Simulation summary

compound; symmetry; case; method; average DOS within approximately ±0.4 eV of the Fermi level [states/eV per atom]
YPdAu4; R3m; point defect Zn_Au (6-fold site), 1 in every 16 substituted; HSEsol; 0.359
La2Cu2O5; Pbam; Ge substituting for Cu, 1 in 8; DFT (PBEsol); 0.188
Zr4BN2; P21/m; point defect P_N, 1 in every 8 substituted; HSE06 hybrid DFT; 0.308
Hf2NbSnS8; P2/m; -; r²SCAN+D3(BJ)-ATM+SOC; 0.262
A15 Nb3Ir; -; -; r2SCAN meta-GGA; 0.690
Ti2ZnN; P63/mmc; H substituting for N, 1 in 8; r2SCAN meta-GGA; 0.578
Ba2AgO3; Immm; point defect Na_Ag, 1 in every 5 substituted; mBEEF; 0.106
Mg2Zn3Ga4; Fmmm; point defect In_Ga, 1 in every 16 substituted; r²SCAN+SOC; 0.320
W2NiCuAl4; Pmmm; -; r2SCAN meta-GGA; 0.428
epsilon-FeSi-type nickel monosilicide; -; -; DFT (PBEsol); 0.351
NbMoRu6; P4/mmm; -; HSE06 hybrid DFT; 0.803
Ag12InSn3; P4/mmm; point defect V_Ag^× (site 4 of 5), periodic cell with 32 atoms; DFT-LDA; 0.337